When rocksalt CeTe is calculated with PBE, the formation energy from the elements is -1.38 eV per atom. In the lab, CeTe (Fm-3m) shows a formation enthalpy of -72 kcal/mol (298 K).
We ran r²SCAN+rVV10 on NaLiTiF₆ (P312) and found that its formation energy from the elements is -3.51 eV per atom.
When palmierite-type Ba₃Nb₂O₈ is calculated with r2SCAN, the formation energy from the elements is -3.16 eV per atom.
We ran PBE on RbSr₄Ge₅ (Cmcm) and found that its formation energy from the elements is -0.52 eV per atom.
We ran r²SCAN+D4 on alpha-TiNI (Pmmn) and found that its formation energy from the elements is -1.40 eV per atom.
We ran r2SCAN on BaCu (Pnma) and found that its formation energy from the elements is 0.01 eV per atom.
We ran LDA on AcTe (Pm-3m) and found that its formation energy from the elements is -1.47 eV per atom.
When SrLaAl4 (P6/mmm) is calculated with r2SCAN, the formation energy from the elements is -0.40 eV per atom.
When Sb₂O₃ (Pccn) is calculated with r2SCAN, the formation energy from the elements is -1.40 eV per atom. When it is measured, the formation enthalpy is -1417 kJ/mol for Sb4O6 (orthorhombic, single crystal, 298 K).
When Os (P63/mmc) (no spin) is calculated with r2SCAN, the formation energy from the elements is 0.00 eV per atom.
When PdBi (P6₃/mmc) is calculated with r2SCAN, the formation energy from the elements is -0.30 eV per atom.
We ran r2SCAN on HgInGaS₄ (I-4) and found that its formation energy from the elements is -0.64 eV per atom.
We ran optB86b-vdW on Y₂AsI₂ (R-3m) and found that its formation energy from the elements is -1.55 eV per atom.
We ran r2SCAN on La₃BiO₄I₄ (Pmm2) and found that its formation energy from the elements is -2.57 eV per atom.
We ran r²SCAN+rVV10 on BaTiO3 (Pbcm) (no spin) and found that its formation energy from the elements is -3.35 eV per atom. As measured, BaTiO3 (P4mm) has a formation enthalpy of -1659.8 kJ/mol (298 K).
When ordered ReTe₀.₇₅Se₁.₂₅ (P1) is calculated with r²SCAN+rVV10, the formation energy from the elements is -0.32 eV per atom.
When LaSnI (C2/m) is calculated with r²SCAN+rVV10, the formation energy from the elements is -1.16 eV per atom.
When BaBe₂Si₂O₇ (Pmn2₁) is calculated with r2SCAN, the formation energy from the elements is -3.16 eV per atom.
We ran r²SCAN+rVV10 on TlBiF₆ (R-3) and found that its formation energy from the elements is -2.12 eV per atom.
We ran r2SCAN on BiBO3 (Pnma) and found that its formation energy from the elements is -1.95 eV per atom.
We ran r²SCAN+rVV10 on LiBiOCl₂ (P4/nmm) and found that its formation energy from the elements is -1.72 eV per atom.
We ran r²SCAN+rVV10 on TlBiO2(NO3)2 (I212121) and found that its formation energy from the elements is -0.65 eV per atom.
We ran PBEsol on TiNbMoB₆ (P-6m2) and found that its formation energy from the elements is -0.77 eV per atom.
We ran r²SCAN+rVV10 on MgBeSe₂ (Pna2₁) and found that its formation energy from the elements is -1.16 eV per atom.